HSE06 ΔSCF on r²SCAN+rVV10 geometries gives an O atom (in a molecule with no bond to the surface; bonded to H and C; donating an H bond to O) of intact adsorbed acetic acid on (0001) surface of α-quartz (SiO2) with 9.7 geminal silanol groups per nm² (adsorbate coverage of 0.70 per nm²) (remark: its lab check passed, but had no case like this) an O 1s binding energy (referenced to the vacuum level of the adsorbate-free surface, calibrated to one measured line) of 539.88 eV and an O 1s core-level shift with respect to the substrate line of 1.90 eV.